First-principles data

single adatom of Ru on W(110) with one quarter of its top-layer sites taken by Ni by transition-state theory on RPBE with r²SCAN+rVV10's prefactor (remark: not checked against measurements; the added element's arrangement is assumed) => rate per path of hopping in the easiest direction (25 °C) 0.0013 s⁻¹, rate per path of hopping in the easiest direction (100 °C) 1.5 s⁻¹, rate per path of hopping in the easiest direction (250 °C) 4600 s⁻¹, rate per path of hopping in the easiest direction (400 °C) 400000 s⁻¹
amorphous InGaZnO4 (cooled at 3 K/ps), O atom (bonded to 2 Ga and 1 Zn; 3.16 Å from the defect) at an O vacancy (charge 0; the missing O was bonded to 2 Ga and 1 Zn; nearest metals Zn at 1.4 Å, Ga at 1.6 Å, Ga at 2.6 Å, Ga at 3.2 Å and Zn at 3.5 Å) by r2SCAN (remark: such values missed their lab check; a learned potential made the glass) => quadrupole coupling C_Q of ¹⁷O 4.91 MHz, field-gradient asymmetry η 0.51